DFT results

With DFT-PBEsol, we obtain for tetragonal MoAg4 (space group I4/m) a density of states within about 0.2 eV of the Fermi energy of 0.590 states/eV per atom, a spin polarization near the Fermi level of 61.47 % and a maximum local spin moment of 1.864 μB. With DFT-r2SCAN, we obtain for trigonal W2PtCo2Si4 (space group P3m1) a density of states within about 0.2 eV of the Fermi energy of 0.497 states/eV per atom, a G_VRH of 57.07 GPa, a Hill Young's modulus EH of 157.2 GPa, a c11 of 285.9 GPa, a c12 of 169.8 GPa and a c13 of 178.0 GPa. With v2-sregTM, we obtain for tetragonal uranium nitride chloride (space group P4/nmm) (remark: doubtful) a density of states within about 0.2 eV of the Fermi energy of 0.845 states/eV per atom and a spin polarization near the Fermi level of 99.99 %. Calculations on orthorhombic Tl3GaAlSb5 (space group Imm2) ((010) biaxial strain, ε = +1.6%) with BLYP yield a density of states within about 0.2 eV of the Fermi energy of 0.079 states/eV per atom. With DFT-r2SCAN, we obtain for monoclinic Pb3Se4 (space group C2/m) a density of states within about 0.2 eV of the Fermi energy of 0.514 states/eV per atom. With rVV10, we obtain for tetragonal ZrFeC2 (space group P4/nmm) a density of states within about 0.2 eV of the Fermi energy of 0.398 states/eV per atom, a G_VRH of 115.4 GPa, a Hill Young's modulus EH of 298.4 GPa, a c11 of 378.9 GPa, a c12 of 148.2 GPa and a c13 of 158.8 GPa. Calculations on cubic PtAu (space group Pm-3m) with DFT (LDA) yield a density of states within about 0.2 eV of the Fermi energy of 0.732 states/eV per atom and an average Fermi velocity of 4.654 10⁵ m/s. Calculations on trigonal Rh2Pd (space group P-3m1) with MGGAC yield a density of states within about 0.2 eV of the Fermi energy of 1.558 states/eV per atom and an average Fermi velocity of 3.631 10⁵ m/s. Calculations on trigonal Hf2SnS4Te2 (space group P3m1) with HSE12s yield a density of states within about 0.2 eV of the Fermi energy of 0.133 states/eV per atom. With LAK, we obtain for TiHfN2 (space group R-3m) (at 6 GPa) a density of states within about 0.2 eV of the Fermi energy of 0.378 states/eV per atom and an average Fermi velocity of 6.637 10⁵ m/s. Calculations on orthorhombic TiAlMo5 (space group Fmm2) with DFT-HSE06 yield a density of states within about 0.2 eV of the Fermi energy of 0.528 states/eV per atom. Calculations on tetragonal Mo2Ag2CuAl3 (space group P4mm) with SCAN yield a density of states within about 0.2 eV of the Fermi energy of 0.453 states/eV per atom. With DFT (LDA), we obtain for hexagonal MoRuSi (space group P-6m2) (same cell size and shape as MoRuGe) a density of states within about 0.2 eV of the Fermi energy of 0.389 states/eV per atom and an average Fermi velocity of 5.131 10⁵ m/s. Calculations on hexagonal dipalladium silicide (space group P6_3/mmc) (same cell size and shape as Co2Si) with AM05 yield a density of states within about 0.2 eV of the Fermi energy of 0.312 states/eV per atom. With rev-vdW-DF2, we obtain for rhombohedral Ni2SSe2 (space group R-3m) a density of states within about 0.2 eV of the Fermi energy of 0.622 states/eV per atom. Calculations on PdHF6 (space group C2/m) (+1.5% biaxial strain in the (001) plane, other dimensions held) with optB88-vdW (remark: doubtful: the average over energy may be far from the value at the Fermi level itself, and can even change the other way) yield a density of states within about 0.2 eV of the Fermi energy of 0.784 states/eV per atom. Calculations on orthorhombic SrPd5Ga2 (space group Immm) ((100) biaxial strain, ε = -2.4%) with DFT-PBEsol yield a density of states within about 0.2 eV of the Fermi energy of 0.289 states/eV per atom, an energy relative to the unstrained structure of 12.81 meV/atom and an average of the two in-plane principal stresses (tension taken as positive) of -5.017 GPa. Calculations on monoclinic Cu7Sn3 (space group C2/m) (under uniaxial strain of +3% in the [001] direction) with vdW-DF2 yield a density of states within about 0.2 eV of the Fermi energy of 0.317 states/eV per atom. Calculations on trigonal Li2WF6 (space group P312) with SCAN yield a density of states within about 0.2 eV of the Fermi energy of 1.379 states/eV per atom. With DFT-HSE06, we obtain for LuNb2Al4 (space group I4/mmm) (+2% biaxial strain in the (001) plane) a density of states within about 0.2 eV of the Fermi energy of 0.362 states/eV per atom, an energy relative to the unstrained structure of 12.33 meV/atom and an average of the two in-plane principal stresses (tension taken as positive) of 5.161 GPa. Calculations on monoclinic Zr2OsSi2 (space group C2/m) (same cell size and shape as Zr2FeSi2) with r²SCAN+rVV10 yield a density of states within about 0.2 eV of the Fermi energy of 0.397 states/eV per atom. Calculations on MnNi5 (space group P-62m) (-2.25% biaxial strain in the (0001) plane) with BLYP+SOC yield a density of states within about 0.2 eV of the Fermi energy of 1.368 states/eV per atom, a maximum local spin moment of 2.723 μB and a maximum magnitude of the site-projected orbital moment of 0.039 μB. With DFT-HSE06, we obtain for tetragonal TaTiSi (space group P4/nmm) (same cell size and shape as ZrTiSi) a density of states within about 0.2 eV of the Fermi energy of 0.411 states/eV per atom. With AM05, we obtain for monoclinic ZrW2NbC4 (space group C2/m) (ε_biax = +2.4% in the (001) plane, all other strains zero) a density of states within about 0.2 eV of the Fermi energy of 0.296 states/eV per atom. Calculations on tetragonal V5RuGe2 (space group P-4m2) (under uniaxial strain of -1.6% in the [100] direction) with AM05 yield a density of states within about 0.2 eV of the Fermi energy of 0.561 states/eV per atom. Calculations on orthorhombic In2Al2NAs3 (space group Pmm2) (under uniaxial strain of +2% in the [001] direction) with DFT-HSE06 yield a density of states within about 0.2 eV of the Fermi energy of 0.015 states/eV per atom. Calculations on hexagonal vanadium(IV) carbide (space group P6_3/mmc) (NiAs-type before relaxation) with DFT-PBEsol yield a density of states within about 0.2 eV of the Fermi energy of 0.773 states/eV per atom, an average Fermi velocity of 2.711 10⁵ m/s and an energy relative to the Cmcm phase of -168.6 meV/atom. Calculations on 2H-gold with WC yield a density of states within about 0.2 eV of the Fermi energy of 0.297 states/eV per atom and an average Fermi velocity of 12.91 10⁵ m/s. Calculations on Mo4IrRhCo2 (space group P4/mmm) with mBEEF yield a density of states within about 0.2 eV of the Fermi energy of 0.507 states/eV per atom. Calculations on WGe2 (space group P6222) with BEEF-vdW yield a density of states within about 0.2 eV of the Fermi energy of 0.338 states/eV per atom. Calculations on FeCoPd6 (space group P4/mmm) with DFT-HSE06 (remark: doubtful: the run may have ended in a false, metastable or unconverged electronic or spin state) yield a density of states within about 0.2 eV of the Fermi energy of 0.458 states/eV per atom, a spin polarization near the Fermi level of -55.14 % and a maximum local spin moment of 3.814 μB. Calculations on trigonal Ti2Ni4ZnAl (space group P-3m1) with DFT-PBEsol yield a density of states within about 0.2 eV of the Fermi energy of 0.800 states/eV per atom, a G_VRH of 54.33 GPa, a Hill Young's modulus EH of 147.3 GPa, a c11 of 263.8 GPa, a c12 of 132.0 GPa and a c13 of 117.3 GPa.